{"formula": "CdS", "sg": "P6_3mc, #186", "case": "cell parameters taken from CdSe", "xc": "DFT (PBE)", "mean nearest-neighbour (NN) spacing [angstrom]": 2.680, "average S-site bond length (4 nearest neighbors) [angstrom]": 2.684}
{"formula": "HfZrO4", "sg": "I-4m2", "xc": "DFT (PBEsol)", "calculated bandgap [eV]": 4.03}
{"formula": "AgLiBeS2", "sg": "I-4m2, #119", "xc": "DFT (PBEsol)", "theoretical density [g/cm^3]": 4.177, "mean nearest-neighbour (NN) spacing [angstrom]": 2.365, "length of lattice vector a [angstrom]": 3.560, "c lattice constant [angstrom]": 11.79, "average Be-site bond length (8 nearest neighbors) [angstrom]": 2.361}
{"formula": "PdFe2", "sg": "Immm", "xc": "EAM (force field)", "remark": "doubtful: it relaxed to a cell whose proportions differ from the given one's by over 8%", "bulk elastic modulus [GPa]": 180}
{"formula": "FePtPd3Ni3", "sg": "P-4m2, #115", "xc": "SevenNet-0 (machine-learned potential)", "lowest zone-center optical phonon frequency (negative if imaginary) [cm-1]": 78.77}
{"formula": "Ge2N2O", "sg": "Imm2", "xc": "HSE06@PBE", "calculated minimum direct band gap [eV]": 4.178}
{"formula": "LiRhIn2", "sg": "Fm-3m, #225", "xc": "DFT (PBEsol)", "heat of formation [eV per atom]": -0.44}
{"formula": "TaNbSb2", "sg": "Imm2", "xc": "DFT (PBEsol)", "V/N [A^3/atom]": 20.9}
{"formula": "In2ZnO4", "sg": "R3m, #160", "xc": "DFT (PBE)", "calculated bandgap [eV]": 0.50}
{"formula": "YAlN2", "sg": "P4/mmm", "xc": "DFT (r2SCAN)", "lowest zone-center optical phonon frequency (negative if imaginary) [cm-1]": -325.1}
{"formula": "BaCaNb2O6", "sg": "Pmmm, #47", "case": "cell parameters taken from BaCaTi2O6", "xc": "DFT (PBEsol)", "mean nearest-neighbour (NN) spacing [angstrom]": 2.120, "average Nb-site bond length (6 nearest neighbors) [angstrom]": 1.967}
{"formula": "MgScSe2I", "sg": "I-4m2, #119", "case": "P = 4.5 GPa", "xc": "PET-OMAD-S+D3(BJ) (machine-learned potential)", "lowest zone-center optical phonon frequency (negative if imaginary) [cm-1]": -39.99}